{"compound": "ordered SrZr0.5Ti0.5O3", "space_group": "Fm-3m, No. 225", "method": "SevenNet-0 (machine-learned potential)", "remark": "without LO-TO splitting", "highest-frequency Γ mode without LO–TO splitting [cm-1]": 816}
{"compound": "ordered Sn0.25Si0.75", "space_group": "P-4m2, No. 115", "method": "GFN1-xTB (tight binding)", "remark": "without LO-TO splitting", "highest-frequency Γ mode without LO–TO splitting [cm-1]": 455}